First-principles data

Q: What does HSE06 hybrid DFT give for the (010) surface plane of V2TaNbO8 [Immm] (9.8 Å film) (remark: doubtful: the run may have ended in a false, metastable or unconverged electronic or spin state)?
A: The calculated band gap is 0.00 eV.

Task: estimate the HSE06 hybrid DFT result for Sr2IrCdIn [Cm].
Answer: calculated band gap 0.00 eV

Q: What does HSE06 hybrid DFT give for Zr4AuGa [P4/mcc]?
A: The calculated band gap is 0.00 eV.

Task: estimate the r2SCAN meta-GGA result for the (10-11) surface plane of Ti4C [R-3m] (5.1 Å film).
Answer: calculated band gap 0.00 eV

Q: What does DFT (PBEsol) give for the (100) surface plane of HfNb5C4 [C2/m] (6.6 Å film)?
A: The calculated band gap is 0.00 eV.

Q: What does B3LYP give for beta-ruthenium tetraphosphide [P-1]?
A: The calculated band gap is 2.44 eV.
In experiments on RuP4 (P-1), the band gap is 0.64 eV (h, triclinic, powder, 400 to 550 K, thermal gap, twice the resistivity activation energy, resistivity vs temperature).

Q: What does r2SCAN meta-GGA give for Sc3CoAl3Sn2 [P-62m]?
A: The calculated band gap is 0.00 eV.

Task: estimate the HSE12 result for KCaBr3 [R-3].
Answer: calculated band gap 6.25 eV